crystal, system, method, remark, sole stable charge state within the GaN band gap [e]
H interstitial near the Al2SiO5/GaN(0001) interface, "interface 2: amorphous Al2SiO5 on the (000-1) N-terminated face of GaN, site 2.8 Å into the Al2SiO5, bonded to 1 O at q = +1, to 1 Al at q = -1", DFT-r2SCAN, one site in one model; shallow levels aren't counted; its depth differs with its charge, 1